LiScZr2O6 (space group R3); N12-SX; theoretical band gap: 6.22 eV